DFT results

crystal  symmetry  system  theory  density of states within about 0.4 eV of the Fermi energy [states/eV per atom]
TiSnSe4  Imma, no. 74  -2.25% biaxial strain in the (001) plane  PBE  0.333
ordered WGe0.5Si1.5  Pm, no. 6  -1.5% uniaxial strain along [001]  LDA  0.159